First-principles data

When the (2 1 1) facet of Nb-Mo compound Nb₃Mo [P4/mmm, #123] is calculated with r2SCAN, the work function is 3.80 eV. When the zirconium iron phosphide Zr₂₆FeP₂₇ [Fm3̄m, #225] is calculated with r2SCAN, the bulk modulus is 139 GPa.